- Cu<sub>2</sub>Ni<sub>2</sub>RhCo (Pmm2, orthorhombic), 2/2 superlattice: PBEsol mean distance from Rh to its 12 nearest neighbours 2.556 Å